Computed values

| Formula | Theory | Remark | Pressure (p) [GPa] |
|---|---|---|---|
| a-N44Si56 (2.608 g/cm3) | r²SCAN+rVV10 | a learned potential made the glass | -3.6 |